When vacancy-mediated migration of silicon in zirconium nitride in Fm-3m (substituting for Zr, as a complex with a vacant Zr site) is calculated with optB86b-vdW on r2SCAN geometries (remark: not checked against measurements), the solute–vacancy binding enthalpy at 0 K (positive when the pair is bound) is 0.37 eV.

We ran RPBE on r2SCAN geometries on vacancy-mediated migration of gold in nickel monoaluminide in Pm-3m (substituting for Al, as a complex with a vacant Al site) (remark: not checked against measurements) and found that its solute–vacancy binding enthalpy at 0 K (positive when the pair is bound) is 0.32 eV.

When vacancy-mediated migration of iron in ruthenium aluminide in Pm-3m (substituting for Ru, as a complex with a vacant Ru site) is calculated with RPBE on r2SCAN geometries (remark: not checked against measurements), the solute–vacancy binding enthalpy at 0 K (positive when the pair is bound) is 0.05 eV.

When vacancy-mediated migration of cobalt in dimolybdenum nitride in I41/amd (substituting for Mo, as a complex with a vacant Mo site) is calculated with r2SCAN meta-GGA (remark: not checked against measurements; the host's order may not be its lowest; the perfect host can distort, which makes this less sure; may not be converged with the cell's size), the solute–vacancy binding enthalpy at 0 K (positive when the pair is bound) is -0.21 eV.